DFT results

Calculations on a (111) slab of cubic dimagnesium germanide (11.1 Å thick film) with DFT-LDA (remark: doubtful: it includes the strain energy of another functional's geometry) yield a surface energy per unit area of 0.68 J m-2.

Calculations on the (010) surface of LiSr2Ge3 [Pnnm] (17.6 Å film) with DFT (PBEsol) yield an average nearest-neighbor distance of 2.778 Å, a height difference between the highest and lowest nuclei in the film of 16.36 Å and a shortest interatomic contact of 2.468 Å.

With revPBE, we obtain for a two-dimensional (2D) nanosheet of germanium(II) selenide (GeSe) an electron affinity of 3.17 eV.

Calculations on Y2Se3 [R-3m] with HSE03 yield a calculated minimum direct energy gap of 2.747 eV.

With DFT (PBEsol), we obtain for the neutral manganese self-interstitial in manganous sulfide (MnS) [R-3m, rhombohedral] (supercell size: 28 atoms) a calculated HOMO-LUMO energy gap ΔEHL of 0.000 eV.

Calculations on GeHf2O6 [C222, orthorhombic] with HSE06@PBE yield a calculated band gap of 6.10 eV.

Calculations on K substituting for Ca in cubic perovskite CaSnO3 [Pm-3m] (1 in 8) with rev-vdW-DF2 (remark: doubtful: it includes the strain energy of another functional's geometry) yield a substitution energy E_sub of 3.26 eV.

With PBEsol0, we obtain for a two-dimensional (2D) nanosheet of HfTiSi2Te8 an ionization potential (IP) of 5.44 eV.

With DFT-LDA, we obtain for a (0001) slab of Li3Al2 [R-3m, rhombohedral] (4.7 Å thick film) a calculated band gap of 0.00 eV.

Calculations on Ge3Si5C5Sn3 [Pm] with DFT (PBEsol) yield a density of states within about 0.4 eV of the Fermi energy of 0.186 states/eV per atom.

With PET-OMAD-S (machine-learned potential), we obtain for a neutral C interstitial in Ti5Se4 [I4/m] (27-atom cell, Ti-rich) a defect formation energy of 1.52 eV.

Calculations on a neutral gallium vacancy defect (site 3 of 4) in Ga3P2As [P-4m2, tetragonal] (pure-element reservoirs, 24-atom supercell) with PET-OMat-S (machine-learned potential) yield a defect formation energy of 4.11 eV.

With DFT-LDA, we obtain for a two-dimensional (2D) nanosheet of ordered WSe1.5S0.5 [Cm, monoclinic] (1-layer-thick film) (remark: doubtful) an electron affinity of 3.68 eV.

With DFT (PBEsol), we obtain for Nb2CoCuSn2 [P3m1, trigonal] a density of states within about 0.2 eV of the Fermi energy of 0.793 states/eV per atom.

Calculations on C substituting for Ge in zinc-blende SiGe [F-43m] (12.5% C) with DFT (PBEsol) yield a calculated HOMO-LUMO energy gap ΔEHL of 0.000 eV.

With HSE06@PBE, we obtain for a (110) slab of zircon-type ZrSiO4 (9.4 Å thick film) an electron affinity of 2.74 eV.